Computed values

| compound | symmetry | theory | result |
|---|---|---|---|
| Mg<sub>14</sub>NiAlO<sub>16</sub> | Pmmm, no. 47 | r²SCAN+U | energy separation to the next valence band of the same spin 0.83 eV |
| Pb<sub>2</sub>MnSnCl<sub>8</sub> | P2/m, no. 10 | r²SCAN+U+rVV10 | energy separation to the next valence band of the same spin 0.18 eV |
| KFePO<sub>4</sub> | P2<sub>1</sub>/c, no. 14 | r²SCAN+U | energy separation to the next valence band of the same spin 0.00 eV; splitting between the highest spin-up and highest spin-down valence states 0.20 eV |
| Ag<sub>5</sub>Sc<sub>2</sub>F<sub>12</sub> | C2/m, no. 12 | r2SCAN | energy separation to the next valence band of the same spin 0.00 eV |
| CrF<sub>3</sub> | Pnma, no. 62 | r²SCAN+U | energy separation to the next valence band of the same spin 0.00 eV |
| LiAc<sub>4</sub>Ti<sub>3</sub>O<sub>12</sub> | P-1, no. 2 | r²SCAN+U | energy separation to the next valence band of the same spin 2.50 eV |
| Tl2OsF6 | P-3m1 | r2SCAN | energy separation to the next valence band of the same spin 0.56 eV |
| RaCoO<sub>3</sub> | P6<sub>3</sub>/mmc, no. 194 | r²SCAN+U | energy separation to the next valence band of the same spin 0.25 eV |
| Na<sub>2</sub>ZnMnO<sub>4</sub> | P2/m, no. 10 | r²SCAN+U | energy separation to the next valence band of the same spin 0.12 eV |
| KIrCl<sub>2</sub>F<sub>4</sub> | P4<sub>2</sub>/mcm, no. 132 | r2SCAN | energy separation to the next valence band of the same spin 0.00 eV |
| CrVO3 | P1 | r²SCAN+U | energy separation to the next valence band of the same spin 0.07 eV |
| Cs<sub>2</sub>MnNp<sub>2</sub>Se<sub>6</sub> | C2/m, no. 12 | r²SCAN+rVV10 | energy separation to the next valence band of the same spin 0.06 eV |
| LaCuMnSe3 | P21/m | r2SCAN | energy separation to the next valence band of the same spin 0.11 eV |
| Ra<sub>2</sub>La<sub>2</sub>Fe<sub>4</sub>O<sub>11</sub> | Cmmm, no. 65 | r²SCAN+U | energy separation to the next valence band of the same spin 0.00 eV |
| Na<sub>2</sub>GaCrF<sub>8</sub> | Cmmm, no. 65 | r²SCAN+U | energy separation to the next valence band of the same spin 0.00 eV; splitting between the highest spin-up and highest spin-down valence states 1.96 eV |
| LiTlIrF<sub>6</sub> | C2/c, no. 15 | r2SCAN | energy separation to the next valence band of the same spin 0.01 eV |